Calculated properties

ordered Ga₀.₇₅Al₀.₂₅P (space group P-43m), As_P, atomically ordered alloy by DD-RSH-CAM -> only stable charge state 0.00 e
luzonite Ga3AlAs4 (space group P-43m), interstitial K, an ordered alloy by DD-RSH-CAM (remark: the carriers may be the host's own; a lower state may be missing; a further charge may be stable; this method missed its lab check) -> only stable charge state 1 e
ordered In₀.₂₅Al₀.₇₅As (space group P-43m), P_As, atomically ordered alloy by r²SCAN with HSE06 band edges -> only stable charge state 0.00 e
ordered In₀.₅Al₀.₅P (space group P-4m2), Ga_Al by DD-RSH-CAM -> only stable charge state 0.00 e